First-principles data

formula; symmetry; system; functional; E_f [eV/atom]; expt.
monoclinic Ag₂VAs₂; No. 12; -; r²SCAN+rVV10; -0.1; -
CdBe2O3; P61; -; r2SCAN; -2.3; -
monoclinic Au₅Ge₂As₃; No. 4; -; r²SCAN+rVV10; 0.0; -
trigonal FeCuO₂; No. 154; -; HSE06; -1.2; FeCuO2 (R-3m): formation enthalpy = -127.3 kcal/mol (single crystal, 298 K)
monoclinic Al₄Mn₃WSi₄; No. 12; -; r2SCAN; -0.2; -
monoclinic Ag₄KCsTe₂Se; No. 12; -; r²SCAN+rVV10; -0.6; -
MoSe; Pnma; -; r²SCAN+rVV10; -0.2; Mo6Se6 (phase not stated): formation enthalpy = -478.4 kJ/mol (298 K, fluorine combustion calorimetry)
PtAu2ZrO5; Pm; -; r2SCAN; -1.4; -
orthorhombic CrB₄; No. 58; -; r2SCAN; -0.3; -
monoclinic MnBe₄O₅; No. 4; -; r²SCAN+U; -2.7; -
tetragonal Ir₆Rh₂Cu₃PS₁₆; No. 121; -; HSE06; -0.5; -
rhombohedral Ce₂H₄Se; No. 166; -; r2SCAN; -1.1; -
monoclinic AlGaO₃; -; -; r²SCANh; -2.7; -
coesite (SiO₂); -; -; r2SCAN; -3.0; formation enthalpy = -905.47 kJ/mol, or -3.1282 eV/atom (coesite, 298 K)
hexagonal BiAuCa; No. 194; -; r²SCAN+rVV10; -0.7; -
orthorhombic Co₂Sr₃O₆; No. 64; -; r²SCAN+U; -2.3; -
monoclinic SnMg₄O₅; No. 5; -; r²SCAN+rVV10; -2.6; -
tetragonal Ni₂Co₆B; No. 123; -; r2SCAN; 0.1; -
tetragonal PdFe₂S₄; No. 115; -; r²SCAN+rVV10; -0.5; -
monoclinic Zn₃Sb₂As₄; No. 15; -; r²SCAN+rVV10; -0.1; -
FeBeSi; P63/mmc; -; r2SCAN; 0.0; -
Mn2Ni3Si3; Pnma; no spin; r2SCAN; -0.3; -
tetragonal Nb₂O₃; No. 83; -; r2SCAN; -2.5; -
C-type Lu₂Si₂O₇; -; -; r2SCAN; -3.5; -